Q: What does PBE give for neutral V_In in ordered In0.5GaAl0.5O3 [R3] (40-atom cell)?
A: The computed widest DOS gap near the Fermi level EF is 2.485 eV and the computed energy gap between occupied and unoccupied states is 0.043 eV.

Task: estimate the PBEsol+D3(BJ) result for a sheet of BN (under +1.6% of biaxial strain in its plane).
Answer: computed widest DOS gap near the Fermi level EF 4.526 eV and computed energy gap between occupied and unoccupied states 4.526 eV